DFT results

| crystal | space group | method | remark | result | observed |
|---|---|---|---|---|---|
| Al₂O₃(101) surface | Cmc2₁, #36 | DFT-r2SCAN | may be polar | E_surf 1.43 J/m^2 | Al2O3 (phase not stated): mean surface energy = 0.905 J/m² (polycrystal) |
| Sc(BH4)3 | Fm-3c | r2SCANh | - | theoretical band-gap energy 4.76 eV | - |
| In₅AlO₄ | R3̄m, #166 | DFT-r2SCAN | - | V/N 16.1 A^3/atom | - |
| MgSn₃Te₄(110) surface | Pm3̄m, #221 | r2SCAN+rVV10 | - | E_surf 0.38 J/m^2 | - |